Calculated properties

| Compound | Space group | Case | Functional | Result |
|---|---|---|---|---|
| L11 CoPt | R-3m | (11-20) surface, 5.4 Å film | PBE | mean distance to the nearest neighbour 2.505 Å; distance between the film's outermost nuclei 4.019 Å; shortest distance between two atoms 2.455 Å |
| orthorhombic ordered Zr1.5Ti0.5N (010) | Amm2 | 11.5 Å thick film | PBE | mean distance to the nearest neighbour 2.177 Å; distance between the film's outermost nuclei 10.50 Å; shortest distance between two atoms 2.096 Å |
| dhcp copper (0001) | - | 14.5 Å thick film | PBEsol | mean distance to the nearest neighbour 2.512 Å; distance between the film's outermost nuclei 12.30 Å; shortest distance between two atoms 2.506 Å |
| rhombohedral ordered In0.8Ga0.2As (11-20) | R3m | 4.2 Å thick film | PBEsol | mean distance to the nearest neighbour 2.534 Å; distance between the film's outermost nuclei 2.778 Å; shortest distance between two atoms 2.401 Å |
| tetragonal ordered Hf0.5Ti0.5N (110) | P4/mmm | 4.4 Å thick film | PBE | mean distance to the nearest neighbour 2.123 Å; distance between the film's outermost nuclei 2.352 Å; shortest distance between two atoms 2.111 Å |
| AlInCO | P3m1 | (11-20) surface, 6.9 Å film | PBEsol | mean distance to the nearest neighbour 1.917 Å; distance between the film's outermost nuclei 5.870 Å; shortest distance between two atoms 1.788 Å |
| orthorhombic TiSi (titanium monosilicide) | Cmmm | (010) surface, 4.1 Å thick film | PBEsol | mean distance to the nearest neighbour 2.605 Å; distance between the film's outermost nuclei 2.077 Å; shortest distance between two atoms 2.584 Å |
| tetragonal RhCuAl4 (100) | I422 | 12.0 Å thick film | PBEsol | mean distance to the nearest neighbour 2.493 Å; distance between the film's outermost nuclei 10.47 Å; shortest distance between two atoms 2.451 Å |
| monoclinic Na3Pb2 (110) | C2/m | 10.1 Å thick film | LDA | mean distance to the nearest neighbour 3.164 Å; distance between the film's outermost nuclei 7.385 Å; shortest distance between two atoms 3.151 Å |
| SnO2 (tin(IV) oxide) | - | slab model of the (100) surface, ~11 Å thick, outermost O replaced by S | PBEsol | mean distance to the nearest neighbour 2.100 Å; height between the outermost atoms 11.71 Å; distance from a replaced site to the nearest atom of the rest of the film 2.430 Å |
| Ga2SbAs | P4mm | sheet, 3 layers | PBE+D3(BJ) | mean distance to the nearest neighbour 2.659 Å; height between the outermost atoms 13.02 Å; mean spacing of the layers 4.858 Å |
| B1 scandium(III) nitride (001) | - | 17.9 Å thick film | PBEsol | mean distance to the nearest neighbour 2.206 Å; distance between the film's outermost nuclei 15.56 Å; shortest distance between two atoms 2.165 Å |